Calculated properties

(101)-oriented GeOsRu3Si3 surface (space group P2_1, no. 4) by DFT-r2SCAN (remark: may be polar) → surface energy 2.18 J/m2